Computed values

monoclinic TlMnPaSe4 (thallium manganese protactinium selenide) (P2_1/m, No. 11)
functional: r²SCAN+rVV10
nearest neighbours (Mn–Se): 2.43 Å
nearest neighbours (Pa–Se): 2.79 Å
nearest neighbours (Tl–Se): 3.09 Å

hexagonal Ba3RuN3 (barium ruthenium nitride) (P6_3/m, No. 176)
functional: r2SCAN
states at the Fermi level: 0.15 per eV per atom

orthorhombic AlBr2Cl (Amm2, No. 38)
functional: r²SCAN+rVV10 shifted to the HSE06 gap
refractive index at long wavelengths: 1.84
electronic permittivity: 3.38
refractive index at 589 nm: 1.87
birefringence at long wavelengths: 0.060
birefringence at 589 nm: 0.064
Abbe number: 39

monoclinic SrPb2CrCl8 (strontium lead chromium chloride) (P2/m, No. 10)
functional: r²SCAN+U+rVV10
band centre from the valence band top (filled shells, Cl 3p): -3.44 eV

orthorhombic Sr-Ir-Cu-Ga compound Sr2IrCuGa4 (Amm2, No. 38)
functional: r2SCAN
states at the Fermi level per eV per atom of its element (Sr 4d): 0.42
states at the Fermi level per eV per atom of its element (Ir 5d): 0.57
states at the Fermi level per eV per atom of its element (Cu 3d): 0.087
states at the Fermi level per eV per atom of its element (Ga 4s): 0.047
states at the Fermi level per eV per atom of its element (Ga 4p): 0.43

Sr2MnCrO6 (Fm-3m)
functional: r²SCAN+U
absorption of a small sphere in water (400 to 700 nm): 9.2 μm²/μm³
absorption of a small sphere in water (700 to 1350 nm): 1.9 μm²/μm³

monoclinic Li2Mn3RhO8 (lithium manganese rhodium oxide) (C2/m, No. 12)
functional: r²SCAN+U
energy above hull: 1 meV/atom
density: 4.76 g/cm³

cubic Mg-Zr-Ir compound Mg2ZrIr (F-43m, No. 216)
functional: r2SCAN
magnetic moment: 0.08 μB/atom

NiCu3 (Imm2)
functional: r2SCAN
elastic constant (C44): 47.9 GPa
elastic constant (C55): 59.8 GPa
elastic constant (C66): 51.4 GPa

monoclinic BiNa2AtO6 (P2_1/c, No. 14)
functional: r2SCAN
quadrupole coupling size (Bi): 42.5 MHz
highest NQR line (Bi): 6.50 MHz
field gradient Vzz (At): 3.56 ×10²¹ V/m²
field gradient's asymmetry (At): 0.28

monoclinic Ba-Pt-Ag compound Ba2PtAg2 (C2/m, No. 12)
functional: r2SCAN
states at the Fermi level: 0.44 per eV per atom

rhombohedral ThHTeI (R3m, No. 160)
functional: HSE06
theoretical least direct gap: 2.77 eV
theoretical band gap with spin-orbit coupling: 2.30 eV
theoretical least direct gap with spin-orbit coupling: 2.49 eV

orthorhombic Y-Co-Ga compound Y2Co2Ga (Immm, No. 71)
functional: r2SCAN
colour CIELAB (L*): 77
colour CIELAB (a*): 2
colour CIELAB (b*): 2
colour CIELAB (C*): 2

rhombohedral YHI2 (R3m, No. 160)
functional: r²SCAN+rVV10 shifted to the HSE06 gap
onset of direct absorption at 1 per μm: 3.93 eV
theoretical onset above band gap: 0.31 eV
onset of direct absorption at 10 per μm: 4.02 eV
direct absorption at 589 nm: 0.00 per μm
efficiency of an ideal solar cell 0.5 μm thick by direct absorption: 0.1 %

BaIn5 (P6/mmm)
functional: r2SCAN
absorption of a small sphere in water (400 to 700 nm): 11 μm²/μm³
absorption of a small sphere in water (700 to 1350 nm): 2.9 μm²/μm³

monoclinic RbCsSiTeS2 (C2/m, No. 12)
functional: r²SCAN+rVV10
distance to the next valence band: 0.23 eV

orthorhombic Sc3PdO (scandium palladium oxide) (Cmcm, No. 63)
functional: r2SCAN
electrons outside the atoms per formula unit: 0.21

Mg2MnPuO6 (R3)
functional: r²SCAN+U
site moments (Mn): 2.88 μB
site moments (Pu): 3.45 μB

CaTeO3 (Pca21)
functional: r²SCAN+rVV10
mean Bader basin volume (Ca): 12.4 Å³
mean Bader basin volume (Te): 20.8 Å³
mean Bader basin volume (O): 16.8 Å³

Ti3Rh2Sn3 (P-62m)
functional: r2SCAN
volume: 17.8 Å³/atom

Sr2Ag3Zn4Sn (P-4m2)
functional: r2SCAN
states at Fermi level with spin-orbit coupling: 0.51 per eV per atom

monoclinic KGaS2 (potassium gallium sulfide) (C2/c, No. 15)
functional: r2SCAN
volume: 24.9 Å³/atom

Ba5V3O12Cl (P63/m)
functional: r2SCAN
field gradient Vzz (V): -2.59 ×10²¹ V/m²
field gradient's asymmetry (V): 0.16
quadrupole coupling size (V): 3.25 MHz
highest NQR line (V): 0.695 MHz
field gradient Vzz (Cl): 2.40 ×10²¹ V/m²
field gradient's asymmetry (Cl): 0.00

monoclinic KAg5Cl6 (potassium silver chloride) (C2/m, No. 12)
functional: r2SCAN
mean Bader basin volume (K): 19.1 Å³
mean Bader basin volume (Ag): 20.0 Å³
mean Bader basin volume (Cl): 25.4 Å³

monoclinic KMgInP2 (potassium magnesium indium phosphide) (C2/m, No. 12)
functional: r²SCAN+rVV10
nearest neighbours (Mg–P): 2.54 Å
nearest neighbours (In–P): 2.55 Å
nearest neighbours (K–P): 3.21 Å

K2TaTe3O12 (R-3m)
functional: r2SCAN
resistivity times mean free path along worst axis: 58.4 ×10⁻¹⁶ Ω m²

orthorhombic Ni-Pt compound Ni5Pt3 (Cmmm, No. 65)
functional: r2SCAN
electrons per atom (filled shells, Ni 3d): 8.7
band centre from the Fermi level (filled shells, Ni 3d): -2.14 eV
electrons per atom (filled shells, Pt 5d): 9.0
band centre from the Fermi level (filled shells, Pt 5d): -3.84 eV

orthorhombic CsAs2Se3 (Pnma, No. 62)
functional: r²SCAN+rVV10
distance to the next valence band: 0.00 eV

monoclinic Ca-Pd-Ga compound Ca3Pd7Ga4 (C2/m, No. 12)
functional: r2SCAN
reflectance (450 nm): 53 %
reflectance (550 nm): 56 %
reflectance (633 nm): 59 %
reflectance (650 nm): 60 %

tetragonal SrLaAlO4 (strontium lanthanum aluminum oxide) (I4mm, No. 107)
functional: r2SCAN
electron mass (in the ab plane): 0.61 m_e
electron mass (along c): 1.0 m_e

rhombohedral Na2GaPuBr6 (sodium gallium plutonium bromide) (R3, No. 146)
functional: r²SCAN+rVV10 shifted to the HSE06 gap
onset of direct absorption at 1 per μm: 3.07 eV
theoretical onset above band gap: 0.23 eV
onset of direct absorption at 10 per μm: 5.17 eV
direct absorption at 589 nm: 0.00 per μm
efficiency of an ideal solar cell 0.5 μm thick by direct absorption: 2.8 %

CrN (F-43m)
functional: r2SCAN
interband ε2 (0.5 eV): 0.00
interband ε2 (0.75 eV): 1.5
interband ε2 (1 eV): 6.6
interband ε2 (1.25 eV): 24
interband ε2 (1.5 eV): 36
interband ε2 (2 eV): 15